DFT results

spin-polarised G0W0@r2SCAN+U predicts that ZnVO3 [C2/c] (start: r²SCAN+U) has a lowest empty d level relative to the conduction band minimum (G0W0 on top of r²SCAN+U) of 0.00 eV.